Simulation summary

When CH₄_ad → CH₃_ad + H_ad on δ-Ni₂Si (100) (Ni-terminated, axes b < a < c) is calculated with harmonic transition-state theory on optB88-vdW//rev-vdW-DF2 (remark: the same calculation in rev-vdW-DF2 missed its lab check on barriers), the log10 of the forward rate constant in s⁻¹ (200 °C) is 3.6, the log10 of the forward rate constant in s⁻¹ (300 °C) is 5.1, the log10 of the forward rate constant in s⁻¹ (400 °C) is 6.1, the log10 of the backward rate constant in s⁻¹ (300 °C, per site at unit coverages) is 9.2 and the log10 of the reaction probability per collision from the gas (300 °C) is -6.4.
We ran HSE06 on r²SCAN geometries on an In atom (bonded to 6 O; 3.98 Å from the defect) at an O vacancy (charge 0; the missing O was bonded to 3 In and 1 Ga; nearest metals In at 1.7 Å, Ga at 1.8 Å, In at 2.4 Å, In at 2.6 Å and Zn at 3.3 Å) in a-InGaZnO₄ at a low density of 5.53 g/cm³ (remark: such values missed their lab check, which had only other elements; a learned potential made the glass) and found that its quadrupole coupling C_Q of ¹¹⁵In is -163 MHz.
When the gas-phase reaction Al(N(CH3)2)2(MeCp) → Al(N(CH3)2)2 + MeCp is calculated with a collision-limit estimate on PBE0-D3(BJ) with Lindemann falloff (remark: not checked against measurements), the log10 of an upper bound on the rate constant in s⁻¹ (300 °C, in 100 Pa of N2) is -6.9.
When a pair of neutral S and Lu atoms in vacuum (pair energy minus the sum of the isolated-atom energies, lowest state found) is calculated with scalar-relativistic ωB97M-V (remark: not checked against measurements), the interaction energy (2 Å apart) is -4.147 eV.
We ran B3LYP-D4/C-PCM with no outer waters on aqueous [CrF4(OH)(H2O)]²⁻ (octahedral, quartet) and found that its O-H bond length of the most positive H is 0.971 Å, its zero-point energy is 116.0 kJ/mol and its coordination number of Cr is 6.
We ran ωB97M-V//ωB97X-D3(BJ) on the gas-phase dissociation HfEt(NMe2)2 → HfEt(NMe2) + NMe2 (remark: not checked against measurements; the spin-orbit correction may lower a closed shell slightly too much) and found that its bond dissociation energy at 0 K is 3.76 eV.
We ran r²SCAN-D4//ωB97X-D3(BJ) on the gas-phase dissociative ionization e⁻ + Mo(NtBu)2H2 → Mo(NtBu)2H⁺ + H + 2 e⁻ (remark: not checked against measurements) and found that its thermochemical threshold energy at 0 K is 9.51 eV.
When N on O's site in amorphous In-Ga-Zn oxide (In:Ga:Zn = 3:1:1) (at an O site originally bonded to Zn at 1.91 Å, Zn at 1.94 Å, In at 2.10 Å) is calculated with DD-PBE0 (remark: a learned potential made the glass; not checked against measurements, and a related check on crystals missed; a single hole may be bound too weakly; one site in one model; may include the glass's own relaxation), the transition level below conduction band (0/-1) is 0.38 eV and the transition level above valence band (0/-1) is 2.63 eV.
When dissociation of adsorbed cyclo[C(CH(CH₃)₂)CH₂CH₂CH(CH₃)CH₂CH₂] into cyclo[C(CH(CH₃)₂)CH₂CH₂CH(CH₃)CH₂CH]* and H* on Ru(101̄5) is calculated with optB88-vdW//rev-vdW-DF2 (remark: not checked against measurements), the reaction energy (each species adsorbed separately) is -0.69 eV.
When a pair of neutral Fe and Hf atoms in vacuum (Fe → Hf (at rest), vs. E_lab, classical scattering on the repulsive part of V(r), lowest state found) is calculated with scalar-relativistic r²SCAN (remark: not checked against measurements), the nuclear stopping cross section (at 131 eV) is 180 eV Å², the nuclear stopping cross section (at 394 eV) is 362 eV Å², the nuclear stopping cross section (at 1313 eV) is 717 eV Å² and the nuclear stopping cross section (at 3939 eV) is 1200 eV Å².
We ran transition-state theory on ωB97M-V//r²SCAN+rVV10 with a CCSD(T) cluster correction on the etch step (*Si)Si(OH)3 + H2O(g) → *SiH + Si(OH)4(g) (H2O breaking the last Si-Si back bond; once the site has reacted with 2 H2O) on mono-H-terminated Si(100)-(2×1) (one H bonded to each dimer atom) (surface unit cell of 1.18 nm²) (remark: r2SCAN+rVV10 missed its lab check on barriers; a higher saddle may lie on the way) and found that its log10 of the rate of crossing the barrier in s⁻¹ (from the gas at 1 Torr, per free site, 25 °C) is -19.2, its log10 of the rate of crossing the barrier in s⁻¹ (from the gas at 1 Torr, per free site, 250 °C) is -10.2, its log10 of the rate of crossing the barrier in s⁻¹ (from the gas at 1 Torr, per free site, 600 °C) is -5.3, its log10 of the rate constant of crossing the barrier in s⁻¹ (from the adsorbed state, 25 °C) is -15.0, its log10 of the rate constant of crossing the barrier in s⁻¹ (from the adsorbed state, 250 °C) is -3.5 and its log10 of the rate constant of crossing the barrier in s⁻¹ (from the adsorbed state, 600 °C) is 2.6.
When the reaction O-H* + Ti(OiPr)4 → O-Ti(OiPr)3* + iPrOH (first ligand exchange) on hydroxylated monoclinic ZrO2(001), with 7.5 bridging OH per nm² (1.07 nm² cell) is calculated with r²SCAN+rVV10 (remark: this method missed its lab check on barriers; crowded by its periodic images), the activation barrier (from the adsorbed state) is 0.19 eV, the transition-state energy (relative to the separated reactants) is -2.26 eV and the reverse barrier (from the adsorbed products) is 0.00 eV.